Calculated properties

cuprite (cuprous oxide), (111)-plane biaxial strain: +3%, cell clamped out of plane; DFT-PBEsol; average in-plane stress (tensile positive) 6.932 GPa
vanadium molybdenum oxide (V2MoO8) (Cmm2), (001) in-plane biaxial strain of -2%; DFT-PBEsol (remark: doubtful: two programs disagree under PBEsol); average in-plane stress (tensile positive) -5.384 GPa
zinc-blende mercury selenide (F-43m), (110) in-plane biaxial strain of +2%; DFT-HSE06; average in-plane stress (tensile positive) 1.563 GPa
SnSi4Ge2C (Cm), -4.5% biaxial strain in the (001) plane; DFT (LDA); average in-plane stress (tensile positive) -7.427 GPa